Simulation summary

CH3N(CH)CH2 adsorbed on Ni(111) / rev-vdW-DF2 / shortest bond from adsorbate C to surface Ni: 1.88 Å / shortest bond from adsorbate N to surface Ni: 2.02 Å / longest C-N bond length within the adsorbate: 1.47 Å
CpH adsorbed on bare NiAl(110), adsorbed without dissociation, 1.08/nm² / rev-vdW-DF2 / shortest bond from adsorbate C to surface Ni: 2.06 Å